- Bi2 Se6 Sr1 (space group P-31m, no. 162): r2SCAN meta-GGA atomic volume 32 A^3/atom
- Cu1 Ni4 W1 (space group F-43m, no. 216): r2SCAN+SOC atomic volume 11 A^3/atom